{"compound": "In₆P₂NAs₃", "space_group": "P31m", "method": "HSE06+D3(BJ)", "calculated bandgap [eV]": 0.00}
{"compound": "NiLaRbO₃", "space_group": "Imm2", "system": "at p = 2 GPa", "method": "PBE", "calculated bandgap [eV]": 0.27}
{"compound": "HfTi₂CN₂", "space_group": "P3m1", "method": "r2SCAN", "calculated bandgap [eV]": 0.00}
{"compound": "GeBi₂Te₄", "system": "atomically thin sheet, uniaxial strain εyy = +1%, y in-plane and ⊥ shortest lattice vector", "method": "HSE06@PBE", "calculated bandgap [eV]": 0.68}
{"compound": "Mn₂CaPAs", "space_group": "P3m1", "system": "at p = 2 GPa", "method": "PBEsol", "calculated bandgap [eV]": 0.00}
{"compound": "Zr₃Hf₂O₁₀", "space_group": "I4/mmm", "system": "ε_biax = +3.6% in the (001) plane, all other strains zero", "method": "PBEsol", "calculated bandgap [eV]": 2.85}
{"compound": "BiSb₃S₆", "system": "atomically thin sheet", "method": "HSE06", "calculated bandgap [eV]": 1.22}
{"compound": "In₂GeGa₂Te₅", "space_group": "R3m", "system": "biaxially strained by -1.5% in the (0001) plane", "method": "r2SCAN", "calculated bandgap [eV]": 0.00}
{"compound": "zinc-blende gallium(III) nitride", "space_group": "F-43m", "method": "GW (G₀W₀@PBE)", "calculated bandgap [eV]": 2.90, "measured": "band gap 3.3 eV (cubic)"}
{"compound": "Sn₂Cu₃Ni₃", "space_group": "Pm", "system": "uniaxial strain ∥ [001]: -1%", "method": "PBE", "calculated bandgap [eV]": 0.00}
{"compound": "ZnCdTe₂", "space_group": "R3m", "method": "HSE06@PBE", "calculated bandgap [eV]": 1.34}
{"compound": "half-Heusler lanthanum platinum bismuthide", "method": "PBEsol", "calculated bandgap [eV]": 0.00}